Sn₂TeS₆ in P3̄1m, two-dimensional crystal, 1 layer; HSE12s; electron affinity: 4.82 eV
Cs₂OsZnC₆N₆ in Fm3̄m, Rh_{Os} defect, 1 in 4; optB88-vdW; net spin moment of the cell: 1 μB; largest spin moment on one atom: 0.563 μB
SrMgGe in Pnma, (001) surface, 4.2 Å film; r²SCAN; theoretical band gap: 0.44 eV
Sr2AuN in R-3m, (11-20) surface, 3.8 Å film; HSE; theoretical band gap: 1.42 eV
NaLa2FeO6 in R-3, Ti substituting for La, 1 in 6; HSE (remark: doubtful); theoretical widest gap near the Fermi level: 2.019 eV
RuFeAl₂ in Fm3̄m, Si_{Al} defect, 1 in 16; r²SCAN (remark: doubtful: the cells may differ in a second way, such as a distortion that only some of them made, so their differences needn't come from the stated change); substitution energy: -1.78 eV
Rb₂P₂MnS₆ in P2₁/c, (010) surface, 6.1 Å film; GAM; electron affinity: 2.43 eV
ZrIr₂Si, (001) slab, about 10 Å thick (on the ordered crystal's own axes), with Ru for the outermost Ir; HSE; theoretical band gap: 0.00 eV